{"formula": "bilayer of MoSiGeN4 (N-Si-N-Mo-N-Ge-N from the bottom) sliding from AbBcBbA BaAcAaB to AbBcBbA CbBaBbC stacking", "case": "atomic planes listed from the bottom, A/B/C for anions and a/b/c for cations", "xc": "rev-vdW-DF2", "remark": "not checked against measurements; this method probably binds layers somewhat too strongly", "interlayer binding energy (in AbBcBbA BaAcAaB stacking) [meV/Å²]": 24.34, "sliding barrier (out of AbBcBbA BaAcAaB stacking) [meV per unit cell]": 39.77, "sliding barrier per area (out of AbBcBbA BaAcAaB stacking) [meV/Å²]": 5.259, "sliding barrier (out of AbBcBbA CbBaBbC stacking) [meV per unit cell]": 0.84}
{"formula": "a-Ga-Zn-O (cation ratio Ga:Zn = 5:1)", "case": "O atom (bonded to 2 Ga and 1 Zn; 3.62 Å from the defect) at an O vacancy (charge +2; the missing O was bonded to 3 Ga; nearest metals Ga at 2.6 Å, Ga at 2.7 Å, Ga at 2.8 Å, Ga at 3.0 Å and Ga at 3.4 Å)", "xc": "HSE06 on r²SCAN geometries", "remark": "such values missed their lab check; a learned potential made the glass", "¹⁷O QCC (C_Q) [MHz]": 4.90}